{"formula": "BiSbTe3", "sg": "P2/m", "case": "substitutional Ba impurity at the Sb site (Ba_Sb), alloy with ordered site occupancies", "xc": "HSE06", "distance between Ba and its nearest neighbor Te in the -1 charge state [angstrom]": 3.33, "Ba dopant offset from the lattice site at q = -1 [angstrom]": 0.11}